Simulation summary

We ran HSE06 on near-interfacial O_i defect in an a-HfO₂/a-Al₂O₃ stack (3.2 Å into the amorphous HfO2 from interface 2, bonded to 1 Al + 1 Hf + 1 O at charge +2, bonded to 1 Al + 2 Hf at charge -2) (remark: one site in one model; a metastable level; its depth differs with its charge; this method missed its lab check; includes rebonding) and found that its vertical level above valence band of amorphous HfO2 (charge -1 to -2) is 3.65 eV, its relaxation energy after the vertical transition (charge -1 to -2) is 2.33 eV and its mass-weighted displacement ΔQ between the charge states (-1/-2) is 18.9 amu^½ Å.